According to RPBE, F in an interstitial site of the Σ3 (112)[1$\bar{1}$0] symmetrical tilt boundary in CsCl-structured NiAl (1 solute atom per 0.80 nm²) (remark: not checked against measurements) has a segregation energy from an interstitial site in bulk NiAl (negative if bound) (most stable site) of -0.81 eV.
At the transition-state theory on optB88-vdW//r2SCAN+rVV10 level, the reaction O-H* + Ru(EtCp)2 → O-Ru(EtCp)* + EtCpH (Ru(EtCp)2 = bis(ethylcyclopentadienyl)ruthenium) at a full inhibitor layer of butylphosphonic acid (bound by BuPO3H2 + OH* → PC4H10O3* + H2O; 3.3 per nm²), less one molecule per cell, on amorphous HfO2 with 6.7 OH per nm² (1.19 nm² cell, gas at 10 Pa) (remark: not checked against measurements; an unconfirmed saddle; one patch of a glass that a learned potential made; with estimated vibrations) shows a log10 of the net rate per site in s⁻¹, ignoring competing reactions (150 °C) of -12.0, a log10 of the net rate per site in s⁻¹, ignoring competing reactions (250 °C) of -6.7 and a log10 of the net rate per site in s⁻¹, ignoring competing reactions (350 °C) of -5.2.
According to CCSD(T)//ωB97X-D3(BJ), the gas-phase dissociative ionization e⁻ + MoO2(NMe2) → MoO2 + NMe2⁺ + 2 e⁻ (remark: not checked against measurements; some of this molecule's thresholds have a large triples correction; a ground state's spin is unsure; the ion is taken intact, though it has a lower isomer) has a thermochemical threshold energy at 0 K of 12.97 eV.
At the r2SCAN-D4/SMD//B3LYP-D4 level, aqueous-phase scission of the silicon–oxygen bond in Si(OSiH$_3$)(OH)F-OSiH$_3$ (a molecular model for SiO$_2$) by the F⁻ ion (with 3 extra explicit water molecules and 1 M etchant, via an associative route) (remark: this method missed its lab check) shows a Gibbs energy barrier at 25 °C (largest rise from the reactants or any minimum reached first) of 57.3 kJ/mol and a log10 of the Eyring rate per bond in s⁻¹ (25 °C, 1 mol/L of etchant) of 2.8.
At the rev-vdW-DF2 on r2SCAN+rVV10 geometries level, one Zr atom on free-standing monolayer h-BN with a single N vacancy (remark: not checked against measurements; a trap on the path costs more to leave) shows a barrier to pass through the sheet from where it lands (from above) of 3.10 eV and a barrier to pass through the sheet from where it lands (from below) of 3.10 eV.
According to LDA on r2SCAN+rVV10 geometries, a proton bound to O at the 180° domain wall on (010) in polar orthorhombic (Pca21) HfO2 (with the tetragonal pattern reversed and the polar layers in register, which is locally Pbca, charge +1, defect at (0.25, 0.75, 0.25) of the non-polar parent's cell, 3-fold O site, one defect per 53 Å² of wall) (remark: not checked against measurements; uncorrected for its images' field, which can attract the wall) has a binding energy to the wall (positive if they attract) of 0.011 eV and a size of its energy difference between the two domains of 0.001 eV.
At the r2SCAN on HSE06 geometries level, substitutional chlorine on the carbon site complexed with a vacancy on the carbon sublattice in 4H-SiC in No. 186 (4H polytype, charge +2, spin 1/2, on the quasi-cubic site of C and the quasi-cubic site of C, about C1 symmetry, nucleus: Cl with 3 Si at 2.23 to 2.29 Å, part of the defect, 3.59 Å from the atom with the most spin) shows a quadrupole coupling eQVzz/h of ³⁵Cl of 21.1 MHz and a net spin on the atom (in its Voronoi cell) of -0.004 electrons.
According to rev-vdW-DF2, RuF adsorbed on Ru(0001) precovered with 3.9 O per nm² (1.02 nm² cell) has a net Bader charge on the adsorbate of -0.14 e, a work function change on adsorption of 0.65 eV and a highest harmonic wavenumber of the adsorbate of 620 cm-1.
At the HSE06 hybrid DFT level, Sb on W's site in WO3 in P21/c (remark: the host's gap is unsure; not checked against measurements) shows a transition level above valence band (-1/-2) of 2.79 eV and a transition level below conduction band (-1/-2) of 0.32 eV.
According to B2GP-PLYP-D3(BJ)//ωB97X-D3(BJ), the gas-phase dissociative electron attachment e⁻ + GeF4(OH2) → GeF3(OH2)⁻ (as loosely held pieces) + F (remark: not checked against measurements) has a thermochemical threshold energy at 0 K of 1.26 eV.
According to transition-state theory on optB88-vdW//r2SCAN+rVV10, the reaction [C5H7O2]* + Hf(MeCp)2Me2 → Me* + [C5H7O2]Hf(MeCp)2Me (Hf(MeCp)2Me2 = dimethylbis(methylcyclopentadienyl)hafnium) at a full inhibitor layer of acetylacetone (enol) (bound by Hacac + NH2* → C5H7O2* + NH3; 3.4 per nm²) on amorphous Si3N4 with 4.3 NH2 and 4.3 NH per nm² (1.16 nm² cell, gas at 10 Pa) (remark: not checked against measurements; from a constrained structure, not a true saddle; its edge-sharing tetrahedra may be unusually reactive; one patch of a glass that a learned potential made; the slab has a lower form; with estimated vibrations) has a Arrhenius activation energy of the reaction from the adsorbed state (250 °C) of 4.34 eV, a log10 of the rate constant of the reaction from the adsorbed state in s⁻¹ (250 °C) of -30.6 and a log10 of the reaction probability per collision (250 °C) of -40.5.
At the RPBE + Boltzmann transport with electron-phonon scattering level, NiTe in R-3m (remark: the same calculation in r2SCAN missed its lab check on Hall coefficients for a constant mean free path; without dispersion, so weakly bound layers or chains may lie too far apart) shows an ordinary weak-field Hall coefficient at 295 K (negative if electron-like) (field along a) of 2.28 ×10⁻¹⁰ m³/C, an ordinary weak-field Hall coefficient at 295 K (negative if electron-like) (field along c) of 4.36 ×10⁻¹⁰ m³/C, an ordinary weak-field Hall coefficient at 295 K (negative if electron-like) (averaged over directions) of 2.97 ×10⁻¹⁰ m³/C and a phonon-limited Hall mobility at 295 K (from the means over directions) of 8.8 cm²/(V s).
According to harmonic transition-state theory on rev-vdW-DF2, the reaction Ru(Me-amd)2* → Ru(CH3NC(CH3)NCH2)(Me-amd)* + H* on Al-terminated RuAl(100) (Me-amd: N,N'-dimethylacetamidinate) (remark: this method missed its lab check on barriers; the barrier may be too low, as DFT didn't follow the whole path) has a log10 of the forward rate constant in s⁻¹ (200 °C) of -2.0, a log10 of the forward rate constant in s⁻¹ (300 °C) of 0.5, a log10 of the forward rate constant in s⁻¹ (400 °C) of 2.2 and a log10 of the backward rate constant in s⁻¹ (300 °C, per site at unit coverages) of -1.4.
According to transition-state theory on optB88-vdW//r2SCAN+rVV10, the reaction MoO2Cl2 → MoOCl2* + O* at a full inhibitor layer of 1-hexyne (bound by BuCCH → C6H9* + ½ H2; 5.9 per nm²) on bare Mo(110) (1.54 nm² cell, gas at 10 Pa) (remark: not checked against measurements; from a constrained structure, not a true saddle; the inhibitors move aside, over an unknown barrier; the top may be a constrained point on the way into the layer; with estimated vibrations) has a Arrhenius activation energy of the reaction from the adsorbed state (400 °C) of 2.74 eV, a log10 of the rate constant of the reaction from the adsorbed state in s⁻¹ (400 °C) of -8.3, a log10 of the reverse rate constant in s⁻¹ (400 °C) of -11.7 and a log10 of the reaction probability per collision (400 °C) of -21.8.
According to HSE06 hybrid DFT, InP(001)/In$_{0.5}$Ga$_{0.5}$As heterostructure with In$_{0.5}$Ga$_{0.5}$As pseudomorphic to InP (interface #2) (remark: the alloy is an ordered stand-in; not checked against measurements) has a conduction band offset (CBM of InP less that of In0.5Ga0.5As) of 0.34 eV.
According to HSE06-D3(BJ)//r2SCAN+rVV10, the reaction O-H* + Si(nPr)Cl3 → O-Si(nPr)Cl2* + HCl (first ligand exchange) on amorphous SiO$_2$ with a surface OH concentration of 4.1 per nm² (surface cell area 1.45 nm²) (remark: not checked against measurements; one patch of a glass that a learned potential made) has an adsorption energy before reaction (negative if bound) of -0.95 eV, a reaction energy (from the separated reactants to the separated products) of -0.43 eV, a reaction energy (from the separated reactants to the separated products, at the best site found) of -0.81 eV, a reaction energy (from the separated reactants to the adsorbed products, before desorption) of -0.75 eV and a desorption energy of the gaseous product of 0.32 eV.